First-principles data

Ga2AsSb in P3m1, -1.2% strain applied along the [11-20] axis | r2SCAN+D3(BJ) | energy relative to the unstrained structure: 1.018 meV per atom | uniaxial stress (tension positive): -1.122 GPa
CdAs2 in I4_122, under biaxial strain of -4.5% in the (110) plane, other dimensions fixed | r²SCAN | energy relative to the unstrained structure: 44.05 meV per atom | avg. in-plane stress (+ = tension): -6.920 GPa
Ba4SrO5 in I4/m, +3.38% [110]/[001] shear strain | r²SCAN | energy relative to the unstrained structure: 2.696 meV per atom | shear stress component: 1.250 GPa
CsZnBiF6 in P312, (10-10) plane strained biaxially by -1.5% | r2SCAN+D4 | energy relative to the unstrained structure: 0.618 meV per atom | avg. in-plane stress (+ = tension): -0.326 GPa
LiSr2AgO4 in P4/mmm, +1.5% strain applied along the [001] axis | r2SCAN+rVV10 | energy relative to the unstrained structure: 1.549 meV per atom | uniaxial stress (tension positive): 2.407 GPa
Ga4AlBN6 in R3, +1% strain applied along the [0001] axis | GGA-PBEsol | energy relative to the unstrained structure: 1.154 meV per atom | uniaxial stress (tension positive): 3.649 GPa
MgZn2O3 in I-4m2, +2% biaxial strain in the (001) plane | PET-OMat-S (machine-learned potential) | energy relative to the unstrained structure: 3.350 meV per atom | avg. in-plane stress (+ = tension): 2.169 GPa
Ga3AlN3Sb in Cm, (001) plane strained biaxially by -2.4% | HSE | energy relative to the unstrained structure: 9.789 meV per atom | avg. in-plane stress (+ = tension): -4.605 GPa